DFT results

1. amorphous 1:1:4 indium-gallium-zinc oxide, O atom (bonded to 1 Ga and 2 Zn; 3.03 Å from the defect) at an O vacancy (charge 0; the missing O was bonded to 1 In and 2 Zn; nearest metals Zn at 1.6 Å, Zn at 1.7 Å, In at 1.8 Å, Zn at 2.8 Å and In at 3.0 Å): LAK on r²SCAN geometries (remark: such values missed their lab check; a learned potential made the glass) ¹⁷O quadrupole coupling constant (C_Q) 4.06 MHz
2. interstitial V in amorphous Ti47N33O20, relaxed from the largest voids, mean over sites: r²SCAN (remark: not checked against measurements; a learned potential made the glass; an estimate, as the glass settled further at some sites) E_sol (ref. bulk V) 0.21 eV
3. indium monophosphide, O replacing P adjacent to O replacing P (O_P–O_P), charge +1, spin 1/2, about Cs symmetry, nucleus: P with 4 In at 2.56 to 2.57 Å, 6.65 Å from the atom with the most spin, mean of 2 alike: PBEsol on HSE06 geometries (remark: this charge is never the stable one; the isotropic part lacks core polarization; in a test radical the isotropic part was over 25% off the all-electron value) ³¹P isotropic hyperfine interaction a_iso 12.4 MHz, ³¹P anisotropic hyperfine coupling constant b (A∥ = a + 2b) 4.44 MHz
4. TiO2 in the amorphous state, reaction Ti-O + HCl → Ti-Cl + H-O of one molecule with one Ti-O bond, lowest found in a search over such bonds: r²SCAN+rVV10 (remark: this method missed its lab check on reaction energies; a learned potential made the glass; the search is unsure in glasses with a metal; the attacked bond doesn't fully break) energy of the product minus that of the free molecule plus the empty glass -0.59 eV